compound	space group	system	theory	remark	result
Ag2InGa2Sn3	C222	-	HSEsol	doubtful: it relaxed to a cell whose proportions differ from the given one's by over 8%	near-Fermi-level density of states (DOS, window half-width ≈ 0.4 eV) 0.342 states/eV per atom; Ag2In3Sn3–Ag2Ga3Sn3 mixing energy (C222 endmembers as reference) -2.058 meV per atom
Y5NiPb3	P63/mcm	cobalt substituting for nickel, 1 in every 4 substituted	r2SCAN+rVV10	-	near-Fermi-level density of states (DOS, window half-width ≈ 0.4 eV) 0.629 states/eV per atom
Zr2TiAl3	P63/mmc	neutral Al-on-Zr antisite, 36-atom cell	DFT-PBEsol	-	near-Fermi-level density of states (DOS, window half-width ≈ 0.4 eV) 0.880 states/eV per atom
Mn3AlB4	Pmmm	neutral boron vacancy (3-fold site), periodic cell with 32 atoms	PBEsol+DMFT	-	largest lasting magnetic moment of any d shell in the paramagnetic regime 1.109 μB; maximum equal-time d-shell moment 2.120 μB